Simulation summary

| Compound | Space group | Functional | Result |
|---|---|---|---|
| Zr2PTe2 | No. 166 | r2SCAN+D4 | energy of exfoliation 17.21 meV/Å^2 |
| CoAl7Si8O28 | P1 | r2SCAN | shear modulus μ 85 GPa; Young's modulus 212 GPa |